Calculated properties

HSE06 ΔSCF on r²SCAN+rVV10 geometries predicts that an O atom (in C6H20Hf2N3O3; bonded to H and 2 Hf) of the adsorbed product of the step Hf-O-H* + Hf(NMe2)4 → Hf-O-Hf(NMe2)3* + HNMe2 (earlier: HfCl4 binds at O-H and loses Cl as HCl, then H2O replaces the grafted group's Cl with OH, releasing HCl (three times)) on low-cristobalite SiO$_{2}$ (101) facet terminated by single silanols at 4.9/nm² (at a coverage of 0.61/nm²) (remark: its lab check passed, but had no case like this; the product may have lower forms) has a core-level O 1s binding energy (from the vacuum level of the adsorbate-free surface, calibrated to one measured line) of 537.76 eV and a core-level O 1s binding-energy shift (relative to the substrate's own line) of -0.19 eV.